DFT results

Q: What does DFT-r2SCAN give for Cl at the Cu(111)/α-quartz SiO2(0001) coincidence interface with O-terminated SiO2 (most stable site, one solute atom per 0.66 nm², matched at 4:1 surface cells, rotated by 0°, SiO2 strained by 2.8% and 2.8%) (remark: an idealized interface, with no sites tried inside the SiO2)?
A: The minimum Cl-Cu distance from the solute is 2.19 Å, the minimum Cl-O distance from the solute is 2.88 Å, the Bader charge on the Cl solute atom is -0.57 e and the Voronoi volume of the Cl solute is 16.0 Å^3.